Formula; Space group; System; Method; Result
Cu1 In2 Li1 Te4; I4̄, no. 82; -; r2SCAN+rVV10; "κL along a at 300 K (BTE, r2SCAN) 5.45 W/m-K; r2SCAN lattice thermal conductivity κL in the b direction at 300 K from the phonon Boltzmann equation 5.45 W/m-K; lattice thermal conductivity along [001] at 300 K obtained by solving the BTE with r2SCAN force constants 5.47 W/m-K; MFP below which phonons contribute 50% of κ_lat at 300 K (r²SCAN, BTE) 145.9 nm; directionally averaged lattice thermal conductivity κl at 300 K for a monoisotopic composition (Peierls–Boltzmann equation, r2SCAN) 5.53 W/m-K; 4-phonon to total scattering rate ratio τ_4ph⁻¹/τ_tot⁻¹ for heat-carrying modes at 300 K (r2SCAN with dispersion correction) 21.6 %"
Ag2Ga2Te3S; C2; (210) surface; r2SCAN+rVV10; surface energy σ 0.5 J/m²